Calculated properties

NbTi$_2$Mo$_2$S$_{10}$ [Cm, no. 8] by vdW-DF-cx -> density of states within about 0.4 eV of the Fermi energy 0.538 states/eV per atom
Pb3SSeTe [C2/m], (100) surface, 13.0 Å film by DFT (PBEsol) -> conduction band minimum below the vacuum level 3.93 eV
AuInBi [P3m1, no. 156], neutral antisite gold on the bismuth sublattice (AuBi) (next to 4 Au, 3 Bi and 3 In), 36-atom cell, from the pure elements by MACE-MPA-0 (machine-learned potential) -> E$_{form}$ 0.04 eV
ZrSn$_2$S$_3$Se$_3$ [P3m1, no. 156], substitutional phosphorus impurity at the sulfur site (PS) (site 3 of 3), 1 in 12 by DD-RSH-CAM (remark: doubtful) -> computed largest gap near E$_F$ 0.451 eV
Fe$_4$Pt$_3$Ni [P4/mmm, no. 123], (110) slab, 7.5 Å film by HSEsol (remark: doubtful: the cells may be in different spin or electronic states, so their differences needn't come from the stated change) -> magnetic moment 1.88 Bohr magnetons per atom
In$_5$PAs$_2$Sb$_2$ [Imm2, no. 44], (100) slab, 6.6 Å film by HSE06 hybrid DFT -> E$_{vac}$ − E$_{VBM}$ 5.20 eV
Ag$_2$SeS$_3$ [Cc, no. 9] by DD-r²SCANH -> computed band gap E$_g$ 2.61 eV
K$_4$InBr$_5$ [I4/m, no. 87], substitutional sulfur impurity at the bromine site (SBr) (next to 2 In and 4 K), 1 in 20 by DFT (PBEsol) -> net spin magnetic moment per cell 0.993 μ_B, maximum spin magnetic moment on a single atom 0.195 μ_B